Calculated properties

## HfZr₂TiSi₃Ge (No. 6)
DFT (r2SCAN) results
mean distance from Ti to its 7 nearest neighbours: 2.711 Å
mean distance from Zr to its 7 nearest neighbours: 2.759 Å

## HfTi₃Si₃Ge (No. 6)
DFT (r2SCAN) results
mean distance from Ti to its 7 nearest neighbours: 2.655 Å